DFT results

| formula | case | theory | remark | stable defect charge at E_F − E_V = 0, with E_V that of a-In3GaZn2O8 [e] | charge state of lowest formation energy at the conduction band minimum of amorphous In3GaZn2O8 [e] |
|---|---|---|---|---|---|
| N on O's site near the interface of amorphous Al2O3 on amorphous In3GaZn2O8 | 0.1 Å into the amorphous In3GaZn2O8 from interface 1 | hybrid DFT (HSE06) | one site in one model; shallow levels aren't counted; includes a wider rearrangement of the stack; a more oxidized form may be more stable; its depth differs with its charge | 5 | -1 |